Simulation summary

compound  symmetry  method  incompressibility [GPa]
Ti4C3O  R-3m  r²SCAN  242
GaRuO4  P2/c  r²SCAN  223
LaNiSb  P6_3/mmc  LDA  98
ThAl4C4  I4/m  r²SCAN  172